Simulation summary

O-deficient, Nd-doped monoclinic ZrO2 (P21/c), 6.25% of cation sites holding Nd and 1.56% of O sites empty for charge neutrality, lattice-matched to the polar phase's (001) plane under +2% biaxial strain, own minimum-energy orientation, cation disorder from a single Zr30Nd2O63 SQS | DFT (LDA) (remark: not checked against measurements) | εr^S (static, mean): 19.6 | static relative permittivity perpendicular to the film, strain fixed, long and twofold axes in-plane: 22.2 | average ion-clamped dielectric constant ε∞: 5.21 | smallest eigenvalue of the static εr tensor at zero strain change: 16.6 | ε2^S (static, ε1^S ≤ ε2^S ≤ ε3^S, principal values): 19.9 | ε_max^S (static, largest principal value): 22.3
interstitial F in amorphous In-Ga-Zn oxide (In:Ga:Zn = 3:1:1), at a site where it rests at charge -1 as a fluoride ion, with F bonded to In at 2.17 Å, Ga at 2.18 Å, In at 2.21 Å, Fermi level at the conduction band minimum, against ½F2 | HSE06 (relaxed in HSE06) (remark: a learned potential made the glass; not checked against measurements; one site in one model) | formation energy of the defect in the -1 charge state: -2.77 eV
reduced-density amorphous InGaZnO4 (ρ = 5.24 g cm⁻³), O atom (neighbours Zn at 1.97 Å (which has 4 O), Zn at 1.98 Å (4 O), In at 2.16 Å (6 O), In at 2.18 Å (5 O); 3.59 Å from the defect) at an O vacancy (charge +1; the missing O was bonded to 2 In and 1 Zn; nearest metals In at 2.0 Å, In at 2.0 Å, Zn at 2.2 Å, Zn at 3.1 Å and Ga at 3.1 Å) | DFT (r2SCAN) (remark: not checked against measurements; a learned potential made the glass; this form is never the stable one in HSE06) | ¹⁷O a_iso: -52.2 MHz | ¹⁷O HFC tensor principal value of least magnitude: -44.6 MHz | principal ¹⁷O hyperfine coupling constant of intermediate magnitude: -44.7 MHz | ¹⁷O hyperfine coupling Azz (largest-magnitude principal value): -67.4 MHz
monoclinic HfO2 (space group P21/c), W on Hf's site, net spin 2 μB at charge -2 and 1 μB at charge -3, in a metastable form at charge -3 | DD-r2SCAN (remark: one charge is never the lowest (negative U); the same atoms are lower as another defect; such values missed their lab check) | E_rel (q = -2, from the q = -3 geometry): 1.11 eV | SHR in charge state -2, from the geometry of charge state -3: 41 | accepting-mode phonon energy ħΩ for charge state -2, along the -2/-3 configuration coordinate: 22 meV | accepting-mode phonon energy ħΩ for charge state -3, along the -2/-3 configuration coordinate: 22 meV
CH3F on the Si-terminated (111) surface of CoSi2 | r2SCAN+rVV10//rev-vdW-DF2 (remark: the same calculation in rev-vdW-DF2 missed its lab check on binding energies) | harmonic Gibbs free energy of adsorption at 10 Pa and 200 °C: 0.76 eV | harmonic Gibbs free energy of adsorption at 10 Pa and 300 °C: 0.94 eV | harmonic Gibbs free energy of adsorption at 10 Pa and 400 °C: 1.12 eV
a single Mn adatom on Ru(0001), with a full layer of H in fcc hollows | transition-state theory on rev-vdW-DF2 with r2SCAN+rVV10's prefactor (remark: the same calculation in r2SCAN+rVV10 missed its lab check on barriers) | per-path rate constant for hopping in the lowest-barrier direction at 25 °C: 8.1e+07 s⁻¹ | per-path rate constant for hopping in the lowest-barrier direction at 100 °C: 6.9e+08 s⁻¹ | per-path rate constant for hopping in the lowest-barrier direction at 250 °C: 8e+09 s⁻¹ | per-path rate constant for hopping in the lowest-barrier direction at 400 °C: 3.1e+10 s⁻¹
the gas-phase ion-pair formation e⁻ + WOS2 → WS2⁺ + O⁻ + e⁻ | B2GP-PLYP-D3(BJ)//ωB97X-D3(BJ) (remark: not checked against measurements; spin-contaminated) | thermochemical threshold Eth(0 K): 13.42 eV
amorphous In-Ga-Zn oxide (In:Ga:Zn = 2:1:3), O atom (bonded to 1 In and 3 Zn; 3.36 Å from the defect) at interstitial H (charge +1; as a hydroxyl; nearest metals In at 2.3 Å, Zn at 2.5 Å, In at 2.6 Å, Zn at 3.0 Å and In at 3.1 Å) | DFT (r2SCAN) (remark: not checked against measurements; a learned potential made the glass; without the cell's charged background, about 0.2 eV higher per unit of positive charge; with the core hole its sign may differ) | initial-state chemical shift of the O 1s binding energy from its mean in the defect-free film: -0.33 eV | O 1s BE shift (initial state only, same atom, defective minus pristine): -0.06 eV
cubic Cu (space group Fm-3m), Pt_Cu at the (111) extrinsic stacking fault | RPBE on r2SCAN geometries (remark: not checked against measurements) | ΔE_seg (site adjacent to the fault plane, nearest position, negative = segregation favored): 0.011 eV | segregation energy at the lowest-energy site near the fault (negative = bound): 0.003 eV
reaction RuH2(PF3)3* → RuH2(PF3)2* + PF3* on Ru/Si-terminated CsCl-type RuSi(110) | harmonic transition-state theory on RPBE//rev-vdW-DF2 | log10 of the forward rate constant in s⁻¹ at 200 °C: 2.3 | log10 of the forward rate constant in s⁻¹ at 300 °C: 4.0 | log10 of the forward rate constant in s⁻¹ at 400 °C: 5.2 | log₁₀(k_−1/s⁻¹), reverse step, per site with θ = 1 for each reacting adsorbate, T = 300 °C: -0.4
β-Si3N4 (0001) with surface densities of 6.0 nm⁻² for NH2 and 6.0 nm⁻² for NH, surface N atom (bonded to 2 H and Si, and to B of the adsorbate; donating an H bond to N; level with the adsorbate-free surface's top heavy atom) beside intact adsorbed BH3, surface coverage 0.67 nm⁻² | HSE06 ΔSCF on r2SCAN+rVV10 geometries (remark: its lab check passed, but had no case like this) | BE(N 1s) relative to E_vac of the surface prior to adsorption (single-line experimental calibration): 403.36 eV | N 1s core-level shift with respect to the substrate line: 2.93 eV
bare NiSi(010), in the setting Pnma, whose b is the shortest axis, surface Ni atom (bonded to 6 Si, and to Co of the adsorbate; 1.4 Å below the adsorbate-free surface's top heavy atom) beside intact adsorbed CoCp(CO)2, coverage 0.89 per nm² | r2SCAN ΔSCF on r2SCAN+rVV10 geometries (remark: its lab check passed, but had no case like this; the thin slab distorts; the surface is metastable, as it has a lower form; partly dissociated, with a bond stretched by over 18%; its calibration, in a metal, may not carry over; a bond of the surface opens) | Ni 2p3/2 binding energy (referenced to the Fermi level, calibrated to one measured line): 853.46 eV
gas-phase reaction NbHCl4 → NbCl4 + H | a collision-limit estimate on PBE0-D3(BJ) (remark: not checked against measurements) | log10(k∞,max/s⁻¹) at 200 °C: -3.4 | log10(k∞,max/s⁻¹) at 300 °C: 0.1 | log10(k∞,max/s⁻¹) at 400 °C: 2.5
clean stepped Si(001)-2×1 with rebonded SB steps, reaction GeH4(g) → GeH3* + H* (dissociative adsorption) at two neighbouring rebonded atoms at a step's foot (bare Si and bare Si), lateral cell area of 4.73 nm² | RPBE//r2SCAN+rVV10 (remark: not checked against measurements; a structure isn't fully relaxed; its electronic state is in doubt; the steps were kept buckled, though a level form with spins is lower in some methods) | reaction energy ΔE, separated reactants → product: -1.91 eV
grain-boundary Re in bcc Mo, S3 (111)[1-10] symmetric tilt boundary, solute concentration at the boundary of 1 atom/0.69 nm² | DFT (PBEsol) (remark: the same calculation in r2SCAN missed its lab check) | segregation energy at the most stable site, relative to a substitutional site in bulk Mo (negative = favorable segregation): -0.46 eV
non-crystalline SiO2 with 4.1 surface OH per nm², reaction O-H* + SiMe3(OEt) → O-SiMe3* + EtOH (first ligand exchange), lateral cell area of 1.45 nm² | ωB97M-V//r2SCAN+rVV10 with a CCSD(T) cluster correction (remark: not checked against measurements; one patch of a glass that a learned potential made) | reactant adsorption energy (negative if bound): -1.03 eV | reaction energy from separated reactants to separated products: -0.50 eV | pre-desorption reaction energy, from separated reactants to adsorbed products: -1.16 eV | E_des of the gaseous product: 0.67 eV